r²SCAN+D3(BJ) run on Sr₂Li₂AsPO₈ (Amm2) finished: directionally averaged hole effective mass (harmonic mean) = 2.711 mₑ
LDA run on Rb₂InGaH₄ (Amm2) finished: directionally averaged hole effective mass (harmonic mean) = 0.260 mₑ